Task: estimate the r²SCAN result for Sr3Mg2Ga9 (Immm).
Answer: plasma frequency 4.05 eV, rms Fermi velocity 6.19 ×10⁵ m/s, resistivity times mean free path 20.2 ×10⁻¹⁶ Ω m², lowest plasma frequency 3.42 eV, highest plasma frequency 4.79 eV and resistivity times mean free path along best axis 16.0 ×10⁻¹⁶ Ω m²